Computed values

Ba₂Ir₃O₈ (C2/m, no. 12) (gap: own, wavelength: 365, period: 100, width: 30, height: 150) was studied in Meep, on r²SCAN with the gap of VASP's r²SCAN, where its 365 nm extinction ratio as a wire-grid polarizer equals 7.1 dB and its wire-grid transmission for the passed polarisation at 365 nm equals 81 %.